Formula	Space group	Method	Remark	Result
Ti4CrMoNi2	#123	SevenNet-l3i5 (machine-learned potential)	-	heat of formation -0.33 eV per atom
BeCu2SnSe4	#42	HSE06 hybrid DFT	doubtful	theoretical band gap E_g 0.62 eV